DFT results

- A-La2O3, vacancy-N pair (V_O–N_O), charge 0, spin 1/2, on the O site with 6 La at a mean 2.73 Å and the O site with 4 La at a mean 2.39 Å, about Cs symmetry, nucleus: La with 6 O at 2.36 to 2.85 Å and 1 N at 2.41 Å, 5.49 Å from the atom with the most spin: DD-PBE0 on HSE06 geometries (remark: the isotropic part lacks core polarization) ¹³⁹La isotropic hyperfine coupling constant 13.5 MHz, anisotropic ¹³⁹La hyperfine coupling constant b (A∥ = a + 2b) 0.15 MHz